Computed values

| compound | symmetry | system | method | remark | result |
|---|---|---|---|---|---|
| MgSb2O4 | P42/mbc | O vacancy, site 8h at 0.13 0.4 0 | HSE06 | further charges may be stable | (2+/0) level relative to the valence band maximum 1.97 eV; (2+/0) level's depth below the conduction band minimum 1.45 eV |
| Ba2CaF6 | Immm | O on F's site, site 8l at 0 0.23 0.15 | r2SCAN with HSE06 band edges | - | (3+/2+) level relative to the valence band maximum 0.07 eV; (3+/2+) level's depth below the conduction band minimum 8.58 eV; (2+/+) level relative to the valence band maximum 0.87 eV; (2+/+) level's depth below the conduction band minimum 7.78 eV; (+/0) level relative to the valence band maximum 2.22 eV; (+/0) level's depth below the conduction band minimum 6.43 eV |